Simulation summary

Sn₃S (Pmm2) by r2SCAN+rVV10 → volume per atom 26.5 Å^3/atom
As₂Te₂Se (R-3m) by r2SCAN+D4 → calculated density 5.99 g/cm^3, decomposition energy ΔE_d (compound minus competing phases) 5 meV atom⁻¹
Be₃₂Se₃₁I (P-43m) by DFT (r2SCAN) → magnetization M 0.00 μ_B/atom
Pd₇B₃ (P6₃mc), (11-22) facet by RPBE → surface energy 1.22 J/m²
Cu₃ZnMn₂Ge₂Se₈ (P-4) by DFT (r2SCAN) → formation enthalpy -0.47 eV per atom
Ca₂Bi₂Se₅ (P-3m1) by DFT (r2SCAN) → modulus of rigidity (G) 18 GPa, E-modulus 44 GPa
Mn₅Al (P2/m), (111) facet by DFT (r2SCAN) → vacuum work function 4.13 eV
ZrTi₂Co₃ (P-3m1) by DFT (r2SCAN) → modulus of rigidity (G) 77 GPa, E-modulus 196 GPa